Computed values

| Crystal | Symmetry | System | Method | Remark | Result |
|---|---|---|---|---|---|
| Y4InAl2N7 | R3m | - | PET-MAD-S 1.6 (machine-learned potential) | - | lowest optical phonon at the zone centre (negative if imaginary) 64.26 cm⁻¹ |
| orthorhombic C₃W₂Zr₂ | Imm2 | - | MS1 | doubtful: it includes the strain energy of another functional's geometry | formation energy -0.27 eV/atom |
| elpasolite F₆InK₂Na | - | - | r2SCAN | - | formation energy -2.99 eV/atom |
| orthorhombic AuCa₂Ni₂ | Immm | lattice parameters set to Ca₂RhNi₂ values | PBEsol | - | phonon-limited resistivity at 300 K 15.5 μΩ cm |